Computed values

PdScSn<sub>2</sub> (P4/nmm) by PBEsol -> density 7.906 g/cm³, mean distance to the nearest neighbour 2.857 Å, lattice constant a 4.284 Å, lattice constant c 8.901 Å, mean distance from the Sc site to its 12 nearest neighbours 3.078 Å
OSbSe (I4/mmm) by r2SCAN -> density 6.272 g/cm³, mean distance to the nearest neighbour 2.305 Å, lattice constant a 3.874 Å, lattice constant c 15.30 Å, mean distance from the Se site to its first shell of neighbours 2.341 Å
ordered Ba<sub>0.25</sub>Sr<sub>0.5</sub>Ca<sub>0.25</sub>MgCoGe<sub>2</sub> (I4/mmm) by r2SCAN -> density 5.186 g/cm³, mean distance to the nearest neighbour 2.514 Å, lattice constant a 6.527 Å, lattice constant c 19.04 Å, mean distance from the Ge site to its 2 nearest neighbours 2.318 Å
C<sub>2</sub>H<sub>6</sub>Hg<sub>2</sub>O<sub>6</sub>Te<sub>2</sub> (C2/c), P = 6 GPa by HSE06+D3 -> density 6.953 g/cm³, mean distance to the nearest neighbour 1.562 Å, mean distance from the Te site to its 3 nearest neighbours 1.911 Å
NiPt<sub>3</sub>Si<sub>8</sub> (Pm-3m), +2.4% equibiaxial strain in (110) by r2SCAN -> density 7.728 g/cm³, mean distance to the nearest neighbour 2.416 Å, shortest distance from Ni to its first shell of neighbours 2.387 Å, longest distance from Ni to its first shell of neighbours 2.397 Å, strain normal to the (110) plane -2.813 %
GaPbSiY (P4/mmm) by r2SCAN -> density 7.361 g/cm³, mean distance to the nearest neighbour 2.907 Å, lattice constant a 4.387 Å, lattice constant c 9.233 Å, mean distance from the Pb site to its 12 nearest neighbours 3.393 Å
Pb3Nb2O8 (R-3m) by HSE06 -> density 7.323 g/cm³, mean distance to the nearest neighbour 1.983 Å, lattice constant a 6.058 Å, lattice constant c 20.02 Å, mean distance from the Pb site to its first shell of neighbours 2.540 Å
AsIn<sub>7</sub>N<sub>3</sub>P<sub>3</sub> (Imm2) by r2SCAN -> density 5.674 g/cm³, mean distance to the nearest neighbour 2.362 Å, lattice constant a 3.957 Å, lattice constant b 3.958 Å, lattice constant c 37.88 Å, mean distance from the In site to its first shell of neighbours 2.393 Å
BGa<sub>2</sub>InSb<sub>4</sub> (R3m) by r2SCAN -> density 5.632 g/cm³, mean distance to the nearest neighbour 2.546 Å, lattice constant a 4.261 Å, lattice constant c 42.30 Å, mean distance from the Sb site to its first shell of neighbours 2.601 Å
Cd5Mg2Te7 (R3m) by HSE06 -> density 5.119 g/cm³, mean distance to the nearest neighbour 2.821 Å, lattice constant a 4.623 Å, lattice constant c 79.09 Å, mean distance from the Mg site to its 4 nearest neighbours 2.805 Å
ordered Mg<sub>0.25</sub>Cd<sub>0.25</sub>Hg<sub>0.5</sub>Se (Amm2) by HSE06 -> density 6.200 g/cm³, mean distance to the nearest neighbour 2.625 Å
GeNi<sub>7</sub>Si<sub>6</sub> (P4/mmm) by PBEsol -> density 6.798 g/cm³, mean distance to the nearest neighbour 2.411 Å, lattice constant a 2.785 Å, lattice constant c 20.53 Å, mean distance from the Ni site to its first shell of neighbours 2.507 Å